DFT results

1. 2H-Ag, point defect Pb_{Ag}, 1 in 36: HSE06 (remark: doubtful: it includes the strain energy of another functional's geometry) substitution energy -0.06 eV
2. CdPb4S5 (Immm, #71): PBEsol calculated band gap 0.46 eV
3. (100)-oriented orthorhombic IrV surface, 8.6 Å film: r2SCAN calculated band gap 0.00 eV
4. Sn2Ge3C (Imm2), (100) surface, 7.8 Å film: HISS electron affinity 4.12 eV